Calculated properties

We ran r²SCAN+rVV10 on rev-vdW-DF2 geometries on an ordered monolayer of the silanetriol C11H26O3Si (O-H* + R-Si(OH)3 → O-Si(OH)2R* + H2O, R = undecyl) on hexagonal 4H-SiC(0001) with one OH per top-layer Si (remark: this kind of calculation missed its lab check; on the hexagonally stacked one of this polytype's two terraces; the silanes aren't cross-linked) and found that its packing density with the lowest energy per molecule (out of 3.49, 4.07 and 4.88) is 4.07 molecules/nm².
We ran optB88-vdW on rev-vdW-DF2 geometries on an ordered monolayer of the silanetriol C18H40O3Si (O-H* + R-Si(OH)3 → O-Si(OH)2R* + H2O, R = octadecyl) on Si(111), with one OH on each top Si atom (remark: this kind of calculation missed its lab check; the silanes aren't cross-linked) and found that its packing density with the lowest energy per molecule (out of 3.13 and 3.91) is 3.13 molecules/nm².
When an ordered monolayer of the phosphonic acid C12H27O3P (R-PO(OH)2 → RPO3* + H2, R = dodecyl) on bare NiAl(110) is calculated with rev-vdW-DF2 (remark: this kind of calculation missed its lab check; at one density or more, the molecules pull a cation off the surface, and may etch it), the packing density with the lowest energy per molecule (out of 3.46 and 4.33) is 3.46 molecules/nm².
We ran rev-vdW-DF2 on an ordered monolayer of C6H6O (R-OH → RO* + ½ H2, R = phenyl) on bare Ta(110) (remark: this kind of calculation missed its lab check; at one density or more, a ring has leant over, and binds through its carbons) and found that its packing density with the lowest energy per molecule (out of 3.72, 4.35 and 5.21) is 3.72 molecules/nm².
When an ordered monolayer of the sulfonic acid C18H38O3S (R-SO3H → RSO3* + ½ H2, R = octadecyl) on unfunctionalized TiN(100) is calculated with r²SCAN+rVV10 on rev-vdW-DF2 geometries (remark: this kind of calculation missed its lab check), the packing density with the lowest energy per molecule (out of 3.2, 3.74 and 4.48) is 4.48 molecules/nm².